formula & space group & case & method & average nearest-neighbour interatomic distance [Å] & slab thickness d between the centres of the outermost atoms [Å] & minimum interatomic distance [Å] \\
\hline
YNiAl₃(0 0 1) surface & No. 62 & d_slab = 21.1 Å & r2SCAN meta-GGA & 2.512 & 20.50 & 2.297 \\